Computed values

compound & case & theory & remark & result \\
\hline
crystalline germanium (Fd-3m) doped to 1.4×10²¹ cm⁻³ with substitutional thallium (3.12 atomic percent) & neutral dopants on a regular lattice, r2SCAN cell of the dopant-free crystal, SOC off, L valley used for the CBM & r2SCAN & not checked against measurements & change in energy on doping of the lowest level arising from the conduction band edge splitting 0.048 eV; unfolded spectral weight of the lowest component of the split conduction band minimum 71 %; conduction band edge shift ΔE$_{c}$ on doping (second-lowest split level) 0.286 eV; spectral weight of the second-lowest level of the split conduction band edge 21 % \\
crystalline germanium (Fd-3m) doped to 1.4×10²¹ cm⁻³ with substitutional aluminum (3.12 atomic percent) & neutral dopants on a regular lattice, r2SCAN cell of the dopant-free crystal, SOC off, L valley used for the CBM & TASK on r2SCAN geometries & not checked against measurements & change in energy on doping of the lowest level arising from the conduction band edge splitting 0.061 eV; unfolded spectral weight of the lowest component of the split conduction band minimum 74 %; conduction band edge shift ΔE$_{c}$ on doping (second-lowest split level) 0.463 eV; spectral weight of the second-lowest level of the split conduction band edge 19 % \\
indium-doped 4H-SiC (P6_3mc) containing 1.0×10²¹ cm⁻³ of substitutional In_Si (2.08% of that sublattice) & neutral dopant in a periodic supercell, hexagonal site with 4 C neighbors, undoped r2SCAN lattice parameters, 3m site symmetry, without SOC & r2SCAN & not checked against measurements; another form is close in energy, and other methods may prefer it & change in energy on doping of the lowest level arising from the conduction band edge splitting 0.015 eV; unfolded spectral weight of the lowest component of the split conduction band minimum 27 %; conduction band edge shift ΔE$_{c}$ on doping (second-lowest split level) 0.065 eV; spectral weight of the second-lowest level of the split conduction band edge 55 %; doping-induced shift of the third-lowest CBM sublevel 0.246 eV; spectral weight of the third-lowest level into which the conduction band edge splits 9 % \\
tellurium-doped 4H-SiC (P6_3mc) containing 3.0×10²¹ cm⁻³ of substitutional Te_C (6.25% of that sublattice) & neutral dopant in a periodic supercell, hexagonal site with 4 Si neighbors, undoped r2SCAN lattice parameters, 3m site symmetry, without SOC & r2SCAN & not checked against measurements; another form is close in energy, and other methods may prefer it; the conduction band edge is ill-defined & change in energy on doping of the lowest level arising from the conduction band edge splitting -2.842 eV; unfolded spectral weight of the lowest component of the split conduction band minimum 7 %; conduction band edge shift ΔE$_{c}$ on doping (second-lowest split level) -0.474 eV; spectral weight of the second-lowest level of the split conduction band edge 15 %; doping-induced shift of the third-lowest CBM sublevel -0.069 eV; spectral weight of the third-lowest level into which the conduction band edge splits 37 % \\
Fd-3m Ge_(1−x)In_x with x = 1.56% (6.8×10²⁰ substitutional In atoms per cm³) & neutral dopants on a regular lattice, r2SCAN cell of the dopant-free crystal, SOC off, L valley used for the CBM & TASK on r2SCAN geometries & not checked against measurements & change in energy on doping of the lowest level arising from the conduction band edge splitting 0.031 eV; unfolded spectral weight of the lowest component of the split conduction band minimum 73 %; conduction band edge shift ΔE$_{c}$ on doping (second-lowest split level) 0.252 eV; spectral weight of the second-lowest level of the split conduction band edge 16 % \\
InGaZnO$_{4}$ in the R3m structure with 25% B occupancy of the Ga positions (dopant density 3.1×10²¹ cm⁻³) & crystal with Ga and Zn in separate layers, periodic array of neutral dopants, at the undoped r2SCAN lattice, site symmetry 3m, no spin-orbit coupling & HSE06 on r2SCAN geometries & not checked against measurements & change in energy on doping of the lowest level arising from the conduction band edge splitting -0.087 eV; unfolded spectral weight of the lowest component of the split conduction band minimum 81 %; conduction band edge shift ΔE$_{c}$ on doping (second-lowest split level) 2.517 eV; spectral weight of the second-lowest level of the split conduction band edge 7 % \\
2H polytype of MoS$_{2}$ (P63/mmc) with niobium replacing 12.5% of the molybdenum (2.3×10²¹ dopant atoms per cm³) & layered bulk crystal, periodic neutral dopants, pristine r2SCAN+rVV10 cell, no SOC & r2SCAN on r2SCAN+rVV10 geometries & not checked against measurements & change in energy on doping of the lowest level arising from the conduction band edge splitting 0.083 eV; unfolded spectral weight of the lowest component of the split conduction band minimum 72 %; conduction band edge shift ΔE$_{c}$ on doping (second-lowest split level) 0.156 eV; spectral weight of the second-lowest level of the split conduction band edge 18 % \\
InP (F-43m) with a substitutional germanium concentration of 1.2×10²¹ cm⁻³ (6.25% of the indium sublattice) & regular array of uncharged dopant atoms, r2SCAN+rVV10-optimized cell of the undoped host, spin-orbit effects omitted & TASK on r2SCAN geometries & not checked against measurements; its carriers are neither clearly free nor bound; the conduction band edge is ill-defined & lowest majority-spin CBM sublevel shift (doped minus undoped) -0.536 eV; spectral weight carried by the lowest component of the split majority-spin conduction band edge 65 %; shift ΔE of the second-lowest CBM-derived majority-spin level upon doping 0.556 eV; spectral weight of the second-lowest level into which the conduction band edge splits (majority spin) 33 % \\